DFT results

GGA-PBEsol predicts that a Fe_Ge× center in Fe1 Ge2 Ti6 (space group P-62m) (27-atom cell, from the pure elements) has a formation enthalpy of 2.21 eV.

r²SCAN gives a V_O× center in Al1 As1 Ca1 O1 (space group P6_3mc) (32-atom cell) a calculated widest DOS gap near the Fermi level EF of 1.931 eV and a calculated gap between the highest occupied and lowest unoccupied levels of 1.931 eV.

r²SCAN gives Pd5 Ti3 (space group P4/mmm) a lattice constant a of 3.276 Å, a c of 11.44 Å, a density of 9.135 g/cm³, a mean nearest-neighbor separation of 2.661 Å and an average distance between Ti and its 14 nearest neighbours of 2.901 Å. As measured, it has a = 3.263, c = 11.436 Å (tetragonal tP8).

SevenNet-0+D3(BJ) (machine-learned potential) predicts that F6 Li1 Rb1 Rh1 (space group P312) has a softest optical mode frequency at q = 0 (negative if unstable) of 59.90 cm^-1.

SevenNet-l3i5 (machine-learned potential) gives Ac1 La1 Se3 Te1 Tl2 (space group Pm) a shear sound speed (polycrystalline) of 1.376 km/s and a Debye temperature (elastic) of 138.7 K.

r²SCAN predicts that the (110) surface of Fe4CoPt2Ni (space group P4mm) (3.8 Å film) has a mean nearest-neighbor separation of 2.460 Å, a film thickness t from the outermost nuclear positions of 2.136 Å and a minimum distance between any two atoms of 2.359 Å.

rev-vdW-DF2 gives a (001)-oriented Ba4 Br4 Ge1 surface (space group C2/m) (10.0 Å film) a VBM depth below vacuum of 3.32 eV.

r2SCAN+D3(BJ) predicts that a (11-20)-oriented Ca2 Ge1 Si1 Zn2 surface (space group P-6m2) (4.2 Å film) has a conduction band minimum below the vacuum level of 3.15 eV.

r²SCAN gives a Se_I center in calcium iodide (CaI2) (space group R-3m) (1 in 24) a net spin magnetisation per cell of 1 μ_B.

HSE gives a film with its surfaces parallel to the (100) planes of Au1 Ca1 Zn3 (about 8 Å thick) a calculated E_gap of 0.00 eV.

r²SCAN gives a (110)-oriented P1 S3 Tl1 surface (space group Immm) (20.5 Å film) a conduction band minimum below the vacuum level of 3.83 eV.

r2SCAN+D3(BJ)-ATM predicts that a (010)-oriented Ag2 Cd1 S1 Se3 Si1 surface (space group Cm) (8.2 Å film) has a conduction band minimum below the vacuum level of 4.30 eV.

HSE12 gives a (110)-oriented Po2 Rb3 Se2 Ta1 surface (space group Fmm2) (21.2 Å film) a conduction band minimum below the vacuum level of 2.90 eV.

rev-vdW-DF2 predicts that a (010)-oriented Ca1 P2 Sr1 Zn1 surface (space group Cmc2_1) (8.0 Å film) has a conduction band minimum below the vacuum level of 2.36 eV.

r²SCAN predicts that Pd2Ni (space group I4/mmm) has a D(E) averaged from about 0.2 eV below to about 0.2 eV above EF of 0.915 states/eV per atom, a mean Fermi speed of 3.931 10⁵ m/s, a spin polarization P close to the Fermi level of -74.01 % and a max. atomic spin moment ms of 1.069 μ_B.

optB86b-vdW predicts that a (010) film of Ga3PAs2 (about 10 Å thick ({10-10} on the underlying hexagonal axes)) has a calculated min. direct gap of 1.150 eV.